First-principles data

layered hexagonal (held flat) GaN with Zn on 6.25% of the cation sites and W on 2.08% of the cation sites, stress-free, one quasi-random Ga44Zn3WN48 cell by HSE06 on r²SCAN+rVV10 geometries (remark: not checked against measurements) => total energy relative to the wurtzite structure 430.8 meV per formula unit
diamond-cubic Ge in Fd-3m, Cd on Ge's site, at the measured lattice, charge -1, spin 1/2, about Cs symmetry, nucleus: Ge with 4 Ge at 2.43 to 2.46 Å, 6.28 Å from the atom with the most spin by PBEsol on HSE06 geometries (remark: probably depends on the cell's size; sensitive to the k-mesh) => spin-up minus spin-down electron count in the atom's Voronoi cell 0.013 electrons
Cu in Fm-3m, no. 225, freestanding 1.14-nm-thick (110)-oriented thin film, 9 atomic layers thick, top surface covered by an ordered chlorine overlayer at 5.5 atoms nm⁻², T = 300 K, current ∥ [1-10], from atomic-sphere projections by DFT (r2SCAN) => proportion of the total ballistic conductance G_bal in atomic plane 6, counting from the top 11.5 %, proportion of the total ballistic conductance G_bal in atomic plane 7, counting from the top 11.1 %, proportion of the total ballistic conductance G_bal in atomic plane 8, counting from the top 11.6 %, proportion of the total ballistic conductance G_bal in atomic plane 9, counting from the top 10.7 %
β-Si3N4(0001) covered with NH2 (6.0 nm⁻²) and NH (6.0 nm⁻²), band of the antisymmetric N-H stretch of NH2 bonded to Hf (the higher in wavenumber of 2 such; one mode per cell) at the reacting site after the step N-HfCl2(NH2)* + NH3 → N-HfCl(NH2)2* + HCl (earlier: HfCl4 binds at N-H and loses Cl as HCl, then NH3 replaces the grafted group's Cl with NH2, releasing HCl), slab model with a cell area of 1.5 nm² by DFT (PBEsol) (remark: not checked against measurements; the product may have lower forms) => out-of-plane IR intensity per cell 1.8 km/mol
clean NiSi(010) slab (Miller indices referred to the Pnma cell with b shortest), N atom (bonded to 2 C and Ta; N-C 1.45 Å, N-Ta 1.94 Å; one of 2 alike) of intact adsorbed Ta(NMe2)5, adsorbate coverage of 0.44 per nm² by r²SCAN ΔSCF on r²SCAN+rVV10 geometries (remark: not checked against measurements; the thin slab distorts; the surface is metastable, as it has a lower form; at best metastable, as a reacted form is lower; a charge-transfer final state, so the main line may lie higher) => core-level N 1s binding-energy shift (relative to N bonded to 2 C and Ta in gaseous Ta(NMe2)5, a mean over 5 such atoms, after adding the adsorbate-free surface's work function) 1.15 eV, final-state (screening) part of the N 1s shift (relative to N bonded to 2 C and Ta in gaseous Ta(NMe2)5, a mean over 5 such atoms, after adding the adsorbate-free surface's work function) -1.76 eV
clean iridium (111) surface, ordered monolayer of the carboxylic acid C11H5F17O2 (R-COOH → RCOO* + ½ H2, R = 1H,1H,2H,2H-perfluorodecyl), coverage 2.62 molecules nm⁻², 1 per surface cell by rev-vdW-DF2 (remark: this kind of calculation missed its lab check) => monolayer thickness (top atom of the uncoated surface to top atom of the molecules, excluding H) 12.5 angstrom
alpha-Al2O3, complex of Ge at the Al position and Ge at the Al position (GeAl–GeAl), ground-state structure at each charge state q by hybrid DFT (HSE06) (remark: the pair may not be bound; its two charges lie on unlike sites or axes; not checked against measurements) => trap level Et − Ev (0/-2) 6.10 eV, dε(0/-2)/dP, referenced to the VBM 37 meV/GPa, pressure coefficient of the (0/-2) transition level relative to the conduction band, as depth below the CBM 14 meV/GPa
the reaction Ir(CH2CHCH2)(CH2CCH2)* → Ir(CH2CHCH2)* + CH2CCH2* on Si-terminated IrSi(011) (axes b < a < c) precovered with 15.3 Si per nm², 1.57 nm² cell by RPBE//rev-vdW-DF2 (remark: the surface itself rearranges; the saddle has no imaginary mode on a rigid slab; the layer is metastable; the saddle is mainly another motion than the bond's breaking) => forward activation barrier from the adsorbed reactant 0.77 eV